First-principles data

[PBEsol] a 4-atom Zn cluster on Ir(111), unreacted with the surface (remark: the same calculation in r2SCAN+rVV10 missed its lab check; a larger cell may hold a lower, longer shape): energy of the non-flat (heaped or upright) geometry referenced to the flat-lying geometry = 0.99 eV